1. SnGeSi2O8 (Cmm2), -3% biaxial strain in the (001) plane, other dimensions held: LAK effective mass of electrons 0.37 m0
2. InGaO₃ (Cm): DFT-PBE effective mass of electrons 0.16 m0